Computed values

At the HSEsol level, AlScTeO₆ (P4₂nm, tetragonal) shows a calculated Eg^dir of 4.58 eV, a calculated band gap with SOC of 4.58 eV, a density ρ of 5.23 g/cm³ and a signed distance to the hull of all other phases (positive above) of 47 meV/atom.